CrZn8 (I4/mmm, No. 139) by r2SCAN → wavelength (dip in reflectance) 410 nm, reflectance (dip in reflectance) 60 %
Li2SnSe3·7H2O (P-1, No. 2) by r²SCAN+rVV10 → electron mass (at 3° from [1−1−1]) 0.33 m_e, electron mass (at 25° from [101]) 0.56 m_e, electron mass (at 6° from [11−1]) 5.7 m_e
YSc2MgO (P4/mmm, No. 123) by r2SCAN → interband ε2 (0.5 eV) 18, interband ε2 (0.75 eV) 21, interband ε2 (1 eV) 24, interband ε2 (1.25 eV) 20, interband ε2 (1.5 eV) 22, interband ε2 (2 eV) 17
C7H5FO2 (P21/c) by r²SCAN with spin–orbit coupling → valence spin splitting 0.00 meV, valence spin splitting coefficient α 0.00 eV Å, conduction spin splitting 0.00 meV, conduction spin splitting coefficient α 0.00 eV Å
La2NiPd3Ge4 (P-4m2, No. 115) by r2SCAN → colour CIELAB (L*) 75, colour CIELAB (a*) -1, colour CIELAB (b*) 8, colour CIELAB (C*) 8
RbAuO (I4/mmm, No. 139) by r2SCAN → theoretical least direct gap with spin-orbit coupling 1.80 eV
Fr3Rb2AtO6 (C2/m, No. 12) by r2SCAN → energy above hull 3 meV/atom, density 6.86 g/cm³, formation energy with spin-orbit coupling -1.099 eV/atom
Ti3TlN (Pm-3m, No. 221) by r2SCAN → states at Fermi level with spin-orbit coupling 0.45 per eV per atom
C8H6N2O2 (P-1, No. 2) by r²SCAN+rVV10 → gap slope with pressure -113 meV/GPa, theoretical gap slope with log volume 1.52 eV, theoretical least direct gap slope with log volume 1.57 eV, hydrostatic bulk modulus 13.4 GPa
La6Au2S (P21/c, No. 14) by r2SCAN → theoretical band gap 0.0 eV
Zr3(AsO4)4(O2)2 (P-1) by HSE06 → theoretical least direct gap 3.15 eV
Y2GaSnGe (Pmmn) by r2SCAN → reflectance (450 nm) 49 %, reflectance (550 nm) 53 %, reflectance (633 nm) 56 %, reflectance (650 nm) 56 %